[PET-OMat-S (machine-learned potential)] Sr2NiAl (space group R3m) (remark: without LO-TO splitting): highest optical phonon frequency at Γ = 272 cm-1
[HSE06] ScAlIn (space group F-43m) (remark: without LO-TO splitting): highest optical phonon frequency at Γ = 302 cm-1
[LDA] CaLaAsTe (space group R3m) (remark: without LO-TO splitting): highest optical phonon frequency at Γ = 209 cm-1
[r2SCAN+D3(BJ)] TiZrSSe3 (space group P3m1), on the lattice of TiMoSSe3 (remark: without LO-TO splitting): highest optical phonon frequency at Γ = 391 cm-1
[r2SCAN] CsAlSi (space group P63/mmc) (remark: without LO-TO splitting): highest optical phonon frequency at Γ = 436 cm-1
[vdW-DF2] CdZn3Se3Te (space group R3m) (remark: without LO-TO splitting): highest optical phonon frequency at Γ = 177 cm-1
[PET-OMat-S (machine-learned potential)] SrCu4P2 (space group R-3m) (remark: without LO-TO splitting): highest optical phonon frequency at Γ = 299 cm-1
[r2SCAN] AcSCl (space group F-43m) (remark: without LO-TO splitting): highest optical phonon frequency at Γ = 221 cm-1
[SevenNet-0 (machine-learned potential)] NbRhPtAg (space group I-4m2) (remark: without LO-TO splitting): highest optical phonon frequency at Γ = 166 cm-1
[rVV10] GaSeF (space group C2/m) (remark: without LO-TO splitting): highest optical phonon frequency at Γ = 503 cm-1
[PET-OMAD-S (machine-learned potential)] CdAlAsSe (space group R3m) (remark: without LO-TO splitting): highest optical phonon frequency at Γ = 340 cm-1
[PET-MAD-S 1.6 (machine-learned potential)] CaLa2PtN (space group P4/mmm) (remark: without LO-TO splitting): highest optical phonon frequency at Γ = 404 cm-1
[LDA] NaAuH2 (space group R-3m) (remark: doubtful: it relaxed to a cell whose proportions differ from the given one's by over 8%; without LO-TO splitting): highest optical phonon frequency at Γ = 2157 cm-1
[PBEsol] Rb2NaNbSe4 (space group I-42m) (remark: without LO-TO splitting): highest optical phonon frequency at Γ = 307 cm-1
[LDA] MgCu2SnSe4 (space group P-42m) (remark: without LO-TO splitting): highest optical phonon frequency at Γ = 316 cm-1
[MACE-MPA-0 (machine-learned potential)] ZnHg5S2Te4 (space group P3m1) (remark: without LO-TO splitting): highest optical phonon frequency at Γ = 244 cm-1